| Crystal | System | Theory | Remark | Result |
|---|---|---|---|---|
| a free-standing (101) film of 8 cation layers cut from polar orthorhombic (Pca21) HfO2 | polar axis c, with 1 × (O replaced by N on the positive face and H⁺ added on the negative face) per 36 Å² cell | r²SCAN+rVV10 | not checked against measurements | effective coordination number in cation layer 1 (counted from the polarization's positive face) 4.7; effective coordination number in cation layer 2 (counted from the polarization's positive face) 6.2; effective coordination number in cation layer 3 (counted from the polarization's positive face) 6.8; effective coordination number in cation layer 4 (counted from the polarization's positive face) 6.7; effective coordination number in cation layer 5 (counted from the polarization's positive face) 6.8; effective coordination number in cation layer 6 (counted from the polarization's positive face) 6.8 |
| Pca2_1 ZrO2 (101) slab in vacuum (8 cation layers) | polarization axis c, -1.5% applied biaxial strain, adsorbate-free, faces identified by their as-cleaved polarity | r²SCAN+rVV10 | not checked against measurements; the film left that phase as it relaxed, and what it became depends on the search | effective coordination number in cation layer 1 (counted from the polarization's positive face) 5.2; effective coordination number in cation layer 2 (counted from the polarization's positive face) 6.1; effective coordination number in cation layer 3 (counted from the polarization's positive face) 7.0; effective coordination number in cation layer 4 (counted from the polarization's positive face) 6.5; effective coordination number in cation layer 5 (counted from the polarization's positive face) 6.5; effective coordination number in cation layer 6 (counted from the polarization's positive face) 7.0 |
| Pca2_1 Hf0.5Zr0.5O2 (111) slab in vacuum (3 cation layers) | c as the polar axis, Hf layers alternating with Zr layers, 45 Å² surface cell with 4 H2O added to each side and 1 H⁺ removed from the positive side and placed on the negative side | r²SCAN+rVV10 | not checked against measurements | effective coordination number in cation layer 1 (counted from the polarization's positive face) 6.8; effective coordination number in cation layer 2 (counted from the polarization's positive face) 6.7; effective coordination number in cation layer 3 (counted from the polarization's positive face) 6.7 |